crystal & space group & case & functional & result \\
\hline
CsIn$_{3}$O$_{5}$ & Pnma, No. 62 & - & HSE06 & calculated E$_{g}$ (direct) 3.12 eV \\
Ru$_{2}$O$_{5}$ & C2/c, No. 15 & (20$\bar{1}$) facet & the study of adsorption in BEEF-vdW (on RPBE's structures) & BEEF-vdW ensemble spread of the S* binding energy 0.38 eV \\